Simulation summary

surface reaction SiH2F* → SiH2* + F* on the Si-terminated MnP-type RhSi(011) surface (axes b < a < c) by RPBE//rev-vdW-DF2 → forward activation barrier from the adsorbed reactant 0.29 eV
the reaction CHCCCHCHC* → CCHCHC* + CHC* on Rh(211) by optB88-vdW//rev-vdW-DF2 (remark: the same calculation in rev-vdW-DF2 missed its lab check) → forward activation barrier from the adsorbed reactant 1.18 eV
reaction SiCl2I2* → SiCl2I* + I* on Si-terminated ZrSi2(021) (axes c < a < b) by RPBE//rev-vdW-DF2 (remark: the saddle is mainly another motion than the bond's breaking; the reactant is unbound in this method, so this means little; the top lies below the separated reactants or products) → forward activation barrier from the adsorbed reactant -0.19 eV
the reaction MoO(NH)(OH)* → MoO(NH)* + OH* on Mo/N-terminated β-Mo2N(001) by optB88-vdW//rev-vdW-DF2 (remark: the same calculation in rev-vdW-DF2 missed its lab check; the program warned about an electronic state) → forward activation barrier from the adsorbed reactant 0.51 eV
reaction Ru(Me-amd)2* → Ru(Me-amd)* + Me-amd* on Ru(0001), Me-amd: N,N'-dimethylacetamidinate by RPBE//rev-vdW-DF2 (remark: the top lies below the separated reactants or products) → forward activation barrier from the adsorbed reactant -0.27 eV
the reaction CHCHC* → CHC* + CH* on Si/Ti-terminated C54-TiSi2(131) (axes a < b < c) by rev-vdW-DF2 (remark: this method missed its lab check) → forward activation barrier from the adsorbed reactant 1.17 eV
cyclo[CH2CH2CH2CH2CH](ads) → cyclo[CH2CH2CH2CHCH](ads) + H(ads) over Si-terminated TaSi2 (10-12) by rev-vdW-DF2 (remark: this method missed its lab check) → forward activation barrier from the adsorbed reactant 1.06 eV
surface reaction SiHBr3_ads → SiBr3_ads + H_ads on single-crystal W(110) by r2SCAN+rVV10//rev-vdW-DF2 (remark: the same calculation in rev-vdW-DF2 missed its lab check; it probably has a faster way to split; the saddle is mainly another motion than the bond's breaking) → forward activation barrier from the adsorbed reactant 0.22 eV, transition-state energy referenced to the vapour-phase reactant -0.83 eV